First-principles data

| Formula | Symmetry | System | Theory | Remark | Result |
|---|---|---|---|---|---|
| ordered Mg0.75Hg0.25S | P-43m, cubic | under an applied pressure of 4 GPa | DD-RSH-CAM | - | calculated E_g^dir 3.794 eV |
| CsCaInBr2Cl4 | C2 | - | r2SCAN | - | average volume per atom 36.9 A^3/atom |
| Sr4GeTeI2 | P2/m | - | PET-OMAD-S (machine-learned potential) | - | VRH shear modulus G 12.41 GPa; VRH Young's modulus 31.41 GPa; VRH Poisson's ratio 0.266; longitudinal wave velocity of the polycrystalline aggregate 2.940 km/s; transverse elastic wave velocity in the polycrystal 1.661 km/s; Debye temperature Θ_D from the average sound velocity 164.9 K |
| Ta2 V1 | I4/mmm, tetragonal | - | PBEsol | - | Debye temperature Θ_D from the average sound velocity 267.1 K |
| As1 Ga3 In1 P3 | R3m, rhombohedral | (0001) plane strained biaxially by -0.5% | evGW@r2SCAN | - | calculated E_g^dir 1.407 eV |
| NbRuNiAl | I-4m2 | - | HSE06 | - | D(E) averaged from about 0.2 eV below to about 0.2 eV above E_F 0.109 states/eV per atom |
| Cd1 Mg2 Se1 Te3 Zn1 | Pmm2, orthorhombic | - | HSE06 | - | effective mass of electrons 0.16 m₀ |
| B2 Ba1 O6 Pb1 | R-3, rhombohedral | - | PBEsol | - | bulk modulus B_0 93 GPa |
| Ga5 Ir1 Ti3 | P-62m, hexagonal | - | r2SCAN | - | basal-plane ρ_e-ph at room temperature 142.7 uOhm cm; ρ_c (phonon-limited, 300 K) 109.6 uOhm cm; electron-phonon coupling constant λ 0.819; mean free path of electrons at room temperature 2.097 nm |
| C2 Ga4 S1 Se1 | I-4, tetragonal | - | PBE0 | - | calculated E_g 2.91 eV |
| K1 Rh1 Se2 | R3m, rhombohedral | - | BLYP | - | calculated E_g^dir 0.869 eV |
| C2 Pb1 Si5 | Cm, monoclinic | - | r2SCAN+SOC | - | average volume per atom 16.1 A^3/atom |
| α-cristobalite SiO2 | P41212 | - | PBEsol | - | lowest zone-center optical phonon frequency (negative if imaginary) 36.37 cm⁻¹ |
| F6 Pd1 Tl2 | Fm-3m, cubic | ε_[110] = -1.5%, uniaxial | LDA | - | ΔE vs. the undeformed cell 0.353 meV per atom; axial stress under uniaxial loading (tensile positive) -0.402 GPa |
| PdAuCu | I4mm | - | SOGGA11 | doubtful: it relaxed to a cell whose proportions differ from the given one's by over 8% | D(E) averaged from about 0.2 eV below to about 0.2 eV above E_F 0.412 states/eV per atom; Fermi velocity averaged over the Fermi surface 7.207 10⁵ m/s |
| La4CuIn3 | Pmm2 | +0.5% uniaxial strain along [010] | PBEsol | - | average volume per atom 29.6 A^3/atom |
| In1 Ru1 Zn1 Zr1 | F-43m, cubic | cell parameters taken from ZrCoZnIn | MS2 | - | calculated E_g 0.00 eV |
| Ag1 Mg1 Sr2 | P4mm, tetragonal | - | PBEsol | - | Debye temperature Θ_D from the average sound velocity 195.9 K |
| Al4 As5 P3 Sb4 | Cm, monoclinic | - | r2SCAN+D3(BJ)-ATM | - | ΔH_f -0.14 eV/atom |
| La2 O1 Te2 | Ibam, orthorhombic | - | TM | - | calculated E_g^dir 0.591 eV |
| In1 Sb1 Se3 | P2_1/m, monoclinic | - | r2SCAN+D3(BJ) | - | average distance d_avg from In to the 6 nearest atoms 2.787 Å |
| Hf2 Pt1 S8 Sn1 | P3m1, trigonal | - | HLE17 | - | directionally averaged hole effective mass (harmonic mean) 3.309 m₀ |
| Cl6 Sb1 Tl1 | C2/m, monoclinic | - | PBEsol | - | ΔH_f -0.83 eV/atom |
| Al1 P1 S3 Se1 | P1, triclinic | - | DSH | - | calculated E_g 3.69 eV |
| K1 Sc1 Te2 | R3m, rhombohedral | - | mBEEF | - | average volume per atom 36.5 A^3/atom |
| B1 Te1 | R3m, rhombohedral | - | HSE06 | - | calculated E_g^dir 3.389 eV |
| AgAlSeTe | Cc | - | r2SCAN+SOC | - | ΔH_f -0.57 eV/atom |
| Al1 Sr3 | P4/mmm, tetragonal | - | HSE06 | - | calculated E_g 0.00 eV |
| ordered Sr0.5Ca0.5N2 | C2, monoclinic | - | HSE06 | - | D(E) averaged from about 0.4 eV below to about 0.4 eV above E_F 0.353 states/eV per atom |
| NaCeOsH6 | F-43m | at 8 GPa | HSE06 | - | max. atomic spin moment m_s 0.938 Bohr magnetons |
| Mo1 O6 Y3 | R-3, rhombohedral | - | PBEsol | - | average volume per atom 13.8 A^3/atom |
| Au4Ag3 | I4/mmm | - | r2SCAN | - | lowest zone-center optical phonon frequency (negative if imaginary) 35.85 cm⁻¹ |